First-principles data

Crystal	Symmetry	System	Method	Result
Sr6N2Te3	R-3c	at 600 K	r2SCAN+rVV10	phonon thermal conductivity along the a axis 0.80 W m-1 K-1; κ<sub>ph</sub> ∥ b 0.80 W m-1 K-1; LTC along the c-axis 1.1 W m-1 K-1
GdYScSbO7	Imma	at 300 K	r²SCAN	κ<sub>L</sub> 2.3 W m-1 K-1; κ<sub>lat</sub> without phonon-isotope scattering 2.3 W m-1 K-1; phonon thermal conductivity for a grain size of 100 nm 1.9 W m-1 K-1; phonon thermal diffusivity 0.91 mm²/s; isochoric heat capacity per unit volume 2.52 MJ/(m³ K); anharmonic phonon line width in % of frequency (heat-capacity-weighted average) 4.9